Calculated properties

Formula, Space group, System, Theory, Result
Ti2Zn3Rh3, Fmmm, -, PBEsol, formation energy per atom -0.5 eV/atom
hexagonal lanthanum(III) oxide, P3̄m1, "(0001) surface, 6.0 Å film", HSE06@PBE, IP 6.7 eV